crystal  space group  method  result
Rb2LaDyS4  P2/m  r²SCAN+rVV10  hole mass (at 4° from a) 0.72 m_e; hole mass (along b) 0.97 m_e; hole mass (at 4° from the normal to the ab plane) 4.2 m_e
Rb2NpPuSe4  P2/m  r²SCAN+rVV10  hole mass (along b) 0.35 m_e; hole mass (at 7° from a) 3.1 m_e; hole mass (at 7° from the normal to the ab plane) 18 m_e